{"formula": "CsTlZn₂Sb₂", "sg": "P3̄m1", "xc": "MACE-MPA-0 (machine-learned potential)", "mean atomic volume [A^3/atom]": 34.0}
{"formula": "cubic perovskite BaVO₃", "xc": "LAK", "remark": "doubtful", "max. atomic spin moment ms [Bohr magnetons]": 1.065}
{"formula": "InAlCl₆", "sg": "C2", "xc": "r2SCAN+D3(BJ)", "mean atomic volume [A^3/atom]": 24.2}
{"formula": "Cu₂CdGeTe₄", "sg": "I4̄2m", "case": "sheared by +3% between the [110] and [001] axes", "xc": "DFT (r2SCAN)", "average nearest-neighbor distance [Å]": 2.607, "minimum distance from Cd to its nearest neighbors [Å]": 2.836, "longest Cd–neighbour distance in the first coordination sphere [Å]": 2.846}
{"formula": "C5H8Te3", "sg": "C2/c", "case": "at 2 GPa", "xc": "HISS+SOC", "calculated smallest valence-to-conduction band gap at the same k-point [eV]": 1.347}
{"formula": "WAl₅", "sg": "R32", "case": "+1% equibiaxial strain in (101̄0)", "xc": "DFT (r2SCAN)", "calculated Eg [eV]": 0.00}
{"formula": "Hf₃Te₂", "sg": "I4/mmm", "case": "ε_[100] = +0.75%, uniaxial", "xc": "rVV10", "N(E) within ~0.2 eV of EF [states/eV per atom]": 0.528, "E_strain [meV per atom]": 0.297, "uniaxial stress σ (positive in tension) [GPa]": 0.607}
{"formula": "Ni₄AgPdSn₈", "sg": "C2/m", "case": "-2% equibiaxial strain in (001)", "xc": "r2SCAN+rVV10", "mean atomic volume [A^3/atom]": 18.8}
{"formula": "CsIBr₆", "sg": "P1̄", "case": "relaxed from P1", "xc": "hybrid DFT (HSE06)", "total-energy difference E − E_P1̄ [meV per atom]": 0.00}
{"formula": "Cr₂Ru₃Sn", "sg": "P4/mmm", "case": "using the Cr₂Ru₃Al cell parameters", "xc": "BEEF-vdW", "N(E) within ~0.2 eV of EF [states/eV per atom]": 1.169, "spin polarization P close to the Fermi level [%]": 51.36, "max. atomic spin moment ms [Bohr magnetons]": 1.364, "MAE per atom (> 0 for easy axis) [meV per atom]": -0.027, "Ku [MJ/m³]": -0.336, "local orbital moment on the most magnetic species [Bohr magnetons]": 0.002}
{"formula": "Sr₂CuWO₆", "sg": "C2/m", "xc": "DFT-LDA", "remark": "doubtful: the run may have ended in a false, metastable or unconverged electronic or spin state", "net magnetic moment μ [Bohr magnetons per atom]": 0.00}
{"formula": "Zn₃Hg₄STe₆", "sg": "R3m", "xc": "DFT (r2SCAN)", "enthalpy of formation [eV atom⁻¹]": -0.32}